Q: What does DFT-HSE06 give for InCrGaF6 [C2]?
A: The formation energy is -2.54 eV/atom.

Q: What does DFT-HSE06 give for SrAu₂Zn₂ [P4/nmm, tetragonal]?
A: The formation energy is -0.49 eV/atom.

Q: What does DFT-r2SCAN give for TaSbO₅ [Pmc2₁, orthorhombic]?
A: The formation energy is -2.26 eV/atom.

Q: What does MACE-MPA-0 (machine-learned potential) give for Fe5Co4Pt [P4/mmm]?
A: The formation energy is -0.06 eV/atom.

Task: estimate the DFT-PBEsol result for CoPtTi2Si4 [Pm].
Answer: formation energy -0.59 eV/atom

Task: estimate the PET-MAD-S 1.6 (machine-learned potential) result for SrZrN2 [I-42d].
Answer: formation energy -1.51 eV/atom

Task: estimate the DFT-r2SCAN result for ordered In₀.₂₅Ga₀.₇₅S [R3m, rhombohedral] (remark: doubtful: it includes the strain energy of another functional's geometry).
Answer: formation energy -0.73 eV/atom

Task: estimate the DFT-HSE06 result for Zr3ReAl3Si2 [P-62m].
Answer: formation energy -0.67 eV/atom

Q: What does MACE-MPA-0 (machine-learned potential) give for Cs₂PdO₂ [Immm, orthorhombic]?
A: The formation energy is -1.00 eV/atom.

Q: What does r2SCAN+SOC give for TaPtGe [P2₁/m, monoclinic]?
A: The formation energy is -0.36 eV/atom.

Q: What does revTPSS give for HfTiFe₃Sb₂ [R3m, rhombohedral]?
A: The formation energy is -0.44 eV/atom.

Q: What does DFT-PBEsol give for Sr2GeO4 [I4/mmm]?
A: The formation energy is -2.57 eV/atom.

Task: estimate the DFT-PBEsol result for Ni₂Co₃Ga [Cmmm, orthorhombic].
Answer: formation energy -0.08 eV/atom

Task: estimate the DFT-r2SCAN result for RbLiWO₄ [P6₃, hexagonal].
Answer: formation energy -2.40 eV/atom

Q: What does optB88-vdW give for Nb2V2C3 [C2/m] (remark: doubtful: it includes the strain energy of another functional's geometry)?
A: The formation energy is -0.66 eV/atom.

Q: What does TM give for RbReO₃Cl [P2₁/m, monoclinic] (remark: doubtful: it includes the strain energy of another functional's geometry)?
A: The formation energy is -1.43 eV/atom.

Q: What does RPA@r2SCAN give for SrNi₂O₃ [Cmmm, orthorhombic]?
A: The formation energy is -1.60 eV/atom.

Q: What does DFT-PBEsol give for Ag₅Mn₂Sb [I4mm, tetragonal]?
A: The formation energy is 0.20 eV/atom.

Q: What does DFT-r2SCAN give for Sn₂Si₄C₃Ge₃ [Pmm2, orthorhombic]?
A: The formation energy is 0.34 eV/atom.

Q: What does DFT (LDA) give for NiCu₆Zn [P4/mmm, tetragonal] (remark: doubtful: it includes the strain energy of another functional's geometry)?
A: The formation energy is -0.03 eV/atom.

Q: What does PET-MAD-S 1.6 (machine-learned potential) give for La₂YBiSb [Pmc2₁, orthorhombic]?
A: The formation energy is -1.13 eV/atom.

Task: estimate the WC result for AgHgSbSe₂ [P2₁/m, monoclinic] (remark: doubtful: it includes the strain energy of another functional's geometry).
Answer: formation energy -0.02 eV/atom

Q: What does OFR2 give for CaMnF₆ [Fm-3m, cubic]?
A: The formation energy is -2.99 eV/atom.

Task: estimate the PET-OMAD-S (machine-learned potential) result for Sr2Zn3Al [P-6m2].
Answer: formation energy -0.20 eV/atom

Task: estimate the DFT-r2SCAN result for Ga2Al3InN6 [P1] (remark: doubtful: it includes the strain energy of another functional's geometry).
Answer: formation energy -1.05 eV/atom

Task: estimate the DFT-PBEsol result for Mg₃Hg₄Se₇ [R3m, rhombohedral] (ordered R3m structure with 29% unlike-atom pairs).
Answer: formation energy -0.63 eV/atom

Q: What does rSCAN give for Hf₂ZrSiC₄ [P3m1, trigonal] (ordered P3m1 structure with 10% unlike-atom pairs) (remark: doubtful: it includes the strain energy of another functional's geometry)?
A: The formation energy is -0.34 eV/atom.

Task: estimate the DFT-PBEsol result for AlYAg₂ [Fm-3m, cubic].
Answer: formation energy -0.37 eV/atom

Q: What does DFT-r2SCAN give for In₂BiSbO₈ [Immm, orthorhombic]?
A: The formation energy is -1.54 eV/atom.

Task: estimate the MACE-MPA-0 (machine-learned potential) result for CuGa₂Te₄ [Aem2, orthorhombic].
Answer: formation energy -0.28 eV/atom

Q: What does DFT-PBEsol give for AgBiTe [C2/c, monoclinic]?
A: The formation energy is -0.02 eV/atom.

Q: What does DFT-HSE06 give for K₂PdZn₂Cl₈ [C2/m, monoclinic] (remark: doubtful: it includes the strain energy of another functional's geometry)?
A: The formation energy is -1.39 eV/atom.